Task: estimate the r2SCAN+rVV10 result for the etch step (*O)3Si(SH) + H2O(g) → (*O)2Si(OH)(SH) + *OH (H2O breaking the Si-O back bond) on α-cristobalite SiO2(101) slab terminated by 4.9 single Si–OH groups per nm² of surface (1.63 nm² cell).
Answer: zero-point energy term ΔZPE in the reaction barrier from the adsorbed state -0.05 eV, change in zero-point energy from the separated reactants to the transition state 0.04 eV, ΔZPE_ads (before reaction) 0.09 eV and ZPE correction to the reaction energy (separated reactants → product) 0.10 eV

Q: What does r2SCAN+rVV10 give for the reaction N-H* + BCl3 → N-BCl2* + HCl (first ligand exchange) on AlN(10-10), with one NH2 on each top Al and one H on each top N (0.93 nm² cell)?
A: The vibrational zero-point contribution to the energy barrier from the adsorbed state is -0.10 eV, the ZPE(TS) − ZPE(separated reactants) is -0.02 eV, the ΔE_ZPE for reactant adsorption before reaction is 0.08 eV and the zero-point energy correction to the reaction energy (separated reactants to separated products) is -0.09 eV.